[harmonic transition-state theory on r²SCAN+rVV10//rev-vdW-DF2] CHCHCHC(CH)CHC + O → CCHCHC(CH)CHC + OH reaction with all species adsorbed on Rh(111) (remark: the same calculation in rev-vdW-DF2 missed its lab check on barriers; the slab's lower magnetic state isn't used): 200 °C forward rate constant per site at unit coverages, log10(k/s⁻¹) = -1.7, 300 °C forward rate constant per site at unit coverages, log10(k/s⁻¹) = 1.0, 400 °C forward rate constant per site at unit coverages, log10(k/s⁻¹) = 2.8, log10 kb (s⁻¹ per site, unit coverages) at 300 °C = 1.1
[transition-state theory on optB88-vdW//r²SCAN+rVV10] AlN(0001) with θ(NH2) = 0.75 and θ(NH3) = 0.25 per top-layer Al atom, reaction N-H* + Ru(cymene)(chd) → N-Ru(cymene)(chd·H)* (Ru(cymene)(chd) = (1,3-cyclohexadiene)(p-cymene)ruthenium), 1.00 nm² cell, gas at 10 Pa (remark: r2SCAN+rVV10 missed its lab check on sticking probabilities; a higher saddle may lie on the way; a lower path may exist; crowded by its periodic images; includes a surface proton's move; the polar slab has an unscreened field; the product can fall back, so it assumes a further step that takes 1 s): log₁₀ of the net reaction rate per surface site (s⁻¹) at 150 °C, side reactions ignored = -18.0, log₁₀ of the net reaction rate per surface site (s⁻¹) at 250 °C, side reactions ignored = -17.5, log₁₀ of the net reaction rate per surface site (s⁻¹) at 350 °C, side reactions ignored = -17.2, log₁₀ of the net reaction rate per surface site (s⁻¹) at 450 °C, side reactions ignored = -16.9
[scalar-relativistic r²SCAN] isolated system of one neutral tungsten atom and one neutral gold atom, lowest electronic state found, the interaction energy over the bare nuclei's repulsion (remark: not checked against measurements; lacks spin-orbit coupling, which matters here): screening function at r = 1.8 Å = 0.000122, screening function at r = 2 Å = 5.45e-06, screening function at r = 2.2 Å = -5.07e-05, screening function at r = 2.4 Å = -7.41e-05
[LAK on r²SCAN geometries] a-In–Ga–Zn–O with cation ratio In:Ga:Zn = 1:2:1, O atom (bonded to 2 Ga and 1 Zn; 3.02 Å from the defect) at an O vacancy (charge 0; the missing O was bonded to 1 In, 2 Ga and 1 Zn; nearest metals In at 1.4 Å, Ga at 1.8 Å, Zn at 2.5 Å, Ga at 2.5 Å and Ga at 3.5 Å) (remark: such values missed their lab check; a learned potential made the glass): ¹⁷O QCC (C_Q) = 4.19 MHz